[GGA-PBE] In2Ga2Sb3P in R3m (remark: doubtful): elastic stiffness constant C44 = 21.78 GPa, Poisson's ratio (Voigt–Reuss–Hill average) = 0.350, HV (empirical estimate) = 2.224 GPa, polycrystalline longitudinal sound velocity = 3.514 km s⁻¹, transverse acoustic velocity vT in polycrystalline form = 1.687 km s⁻¹, θD from elastic constants = 180.4 K
[PET-MAD-S 1.6 (machine-learned potential)] cubic C3 Hf4 N1 in Pm-3m, #221: E_form = -1.38 eV atom⁻¹